Simulation summary

Calculations on TiSi2C2Sn [P3m1] with PBEsol yield a magnetic moment per atom of 0.05 Bohr magnetons per atom.
With PBE+U, we obtain for Cr2HfO5 [C2/c] a magnetic moment per atom of 0.75 Bohr magnetons per atom.
With LAK, we obtain for AgCrO2 [C2/m] a magnetic moment per atom of 0.00 Bohr magnetons per atom.
With PW91, we obtain for Mn6FeNi7 [P4/mmm] ((001) in-plane biaxial strain of -1.5%) a magnetic moment per atom of 2.16 Bohr magnetons per atom.
With PBE+U, we obtain for LiFeGe2O6 [C2/c] a magnetic moment per atom of 0.00 Bohr magnetons per atom.
With r2SCAN, we obtain for CdMnTe2 [I-42d] (remark: not the ground state) a magnetic moment per atom of 1.25 Bohr magnetons per atom.
With TPSS, we obtain for La2Mn2O3Se2 [I4/mmm] (spins ferromagnetic) a magnetic moment per atom of 1.10 Bohr magnetons per atom.
With r2SCAN, we obtain for CdCo2GeO5 [P4/nmm] a magnetic moment per atom of 0.00 Bohr magnetons per atom.
With revPBE, we obtain for YScFe4 [F-43m] a magnetic moment per atom of 0.90 Bohr magnetons per atom.
Calculations on Co6Pd [P-3m1] with PBEsol yield a magnetic moment per atom of 1.42 Bohr magnetons per atom.
Calculations on Fe5Pt2Ni3 [P2/m] (P = 4 GPa) with PBE yield a magnetic moment per atom of 1.58 Bohr magnetons per atom.
Calculations on Fe2O3 [R-3c] ((0001) in-plane biaxial strain of -1%) with r2SCAN yield a magnetic moment per atom of 0.40 Bohr magnetons per atom. Measurements on unstrained Fe2O3 (α (hematite), R-3c) find a saturation moment per atom of 0.002 μB (in a saturating field, along perpendicular to [111], weak ferromagnetic moment of canted antiferromagnet).
With PBEsol, we obtain for FeOsBi2I2 [P2/m] ((100) in-plane biaxial strain of -1.5%) a magnetic moment per atom of 0.07 Bohr magnetons per atom.
With LDA, we obtain for cubic Ni4N ((110) in-plane biaxial strain of -0.5%) a magnetic moment per atom of 0.21 Bohr magnetons per atom.
With LDA, we obtain for Ru7Pt [Im-3m] a magnetic moment per atom of 0.00 Bohr magnetons per atom.
Calculations on NiMn [R-3m] with vdW-DF2 (remark: doubtful: it relaxed to a cell whose proportions differ from the given one's by over 8%) yield a magnetic moment per atom of 2.09 Bohr magnetons per atom.
With PW91, we obtain for CoPdPt [P3m1] (cell parameters taken from CoPdNi) a magnetic moment per atom of 0.82 Bohr magnetons per atom.
Calculations on Al2VO5 [I41/amd] with r2SCAN yield a magnetic moment per atom of 0.00 Bohr magnetons per atom.
With PBEsol, we obtain for HoAs [Fm-3m] (remark: not the ground state) a magnetic moment per atom of 1.92 Bohr magnetons per atom.
Calculations on Cr3RuAg4B2 [P4/mbm] with PBE yield a magnetic moment per atom of 0.38 Bohr magnetons per atom.
With PBE+U, we obtain for K2B4MnO9 [C2] a magnetic moment per atom of 0.19 Bohr magnetons per atom.
With LDA, we obtain for Ni [Fm-3m] a magnetic moment per atom of 0.61 Bohr magnetons per atom. Experimentally, it has a saturation moment per atom of 0.606 μB (at absolute zero).
Calculations on Co2Ni [Cm] (under uniaxial strain of +1% in the [001] direction) with vdW-DF-cx yield a magnetic moment per atom of 1.30 Bohr magnetons per atom.
Calculations on MnCoF4 [Cmmm] with LDA+U yield a magnetic moment per atom of 0.33 Bohr magnetons per atom.
With PBE, we obtain for Ni3Os [I4/mmm] (cell parameters taken from Ni3Fe) a magnetic moment per atom of 0.00 Bohr magnetons per atom.
Calculations on FePtNi [P3m1] with revPBE yield a magnetic moment per atom of 1.28 Bohr magnetons per atom.
With optB86b-vdW, we obtain for alpha-Sr2VO4 [I4/mmm] a magnetic moment per atom of 0.12 Bohr magnetons per atom.
With PBE, we obtain for CoFe [Cmmm] ((001) in-plane biaxial strain of -1%) a magnetic moment per atom of 2.18 Bohr magnetons per atom. Experiment gives unstrained CoFe (ordered CsCl type, Pm-3m) a saturation moment per atom of 2.5 μB (298 K, atomically ordered, approximate value).
Calculations on VPtSe2Te2 [P2/m] with LDA yield a magnetic moment per atom of 0.23 Bohr magnetons per atom.
Calculations on Sr2VTeO6 [R-3m] with PBE+U yield a magnetic moment per atom of 0.00 Bohr magnetons per atom.
With r2SCAN, we obtain for WMoCo6 [P-6m2] a magnetic moment per atom of 0.45 Bohr magnetons per atom.
Calculations on Na2MnFeF7 [Imma] with r2SCAN yield a magnetic moment per atom of 0.00 Bohr magnetons per atom.